germanium-I, In-vacancy complex (V_Ge–In_Ge), at the measured lattice, charge -2, spin 1/2, about C2h symmetry, nucleus: Ge with 4 Ge at 2.44 to 2.45 Å, 4.13 Å from the atom with the most spin, mean of 4 alike, the higher in isotropic coupling's size of 2 such / hybrid DFT (HSE06) (remark: probably depends on the cell's size; sensitive to the k-mesh; the isotropic part lacks core polarization) / isotropic ⁷³Ge hyperfine coupling a: -3.08 MHz / axial ⁷³Ge hyperfine coupling b (A∥ = a + 2b): -0.94 MHz